Compound	Space group	Case	Functional	Remark	Result
HfSnS3Se	Imm2	-	HSE12s	-	calculated smallest direct gap 0.960 eV; hole effective mass (harmonic mean over directions) 0.413 m_e
Fe₂C (diiron carbide)	Pbcm	(010) slab, 4.9 Å thin film	PBEsol+DMFT	-	largest local d moment surviving at long times in the paramagnet 2.474 Bohr magnetons; maximum equal-time d-shell moment 2.738 Bohr magnetons
Y₃Pt₂Zn₉	C2/m	neutral zinc vacancy (V_{Zn}) (9-fold site), 28-atom host supercell, chemical potentials taken from the elemental phases	HSE06	doubtful: it includes the strain energy of another functional's geometry	defect formation energy 1.00 eV
MoVPt₂Se₈	P2	2D sheet, 2 layers thick	r2SCAN	-	electron affinity χ 4.80 eV